First-principles data

Task: estimate the r2SCAN with a full core hole result for an O atom (neighbours Ga at 1.82 Å (which has 4 O), In at 2.02 Å (6 O), Zn at 2.06 Å (5 O)) in InGaZnO4 quenched into the amorphous state at 270 K ps⁻¹ (defect-free, quenched sample 3, 1 eV broadening, energy scale calibrated to ZnO's measured peak) (remark: such values missed their lab check; a learned potential made the glass).
Answer: leading-edge position of the O K-edge XAS at σ_abs = 0.25 Mb 531.76 eV, O K-edge XAS intensity-weighted average energy (IWAE, 528–548 eV) 538.54 eV, oxygen K-edge absorption peak energy (1st of 4 peaks) 533.2 eV, energy position of oxygen K-edge XANES peak 2 of 4 535.1 eV, O K-edge XANES peak position (peak 3 of 4) 539.7 eV and O K-edge NEXAFS peak position (4th of 4) 545.5 eV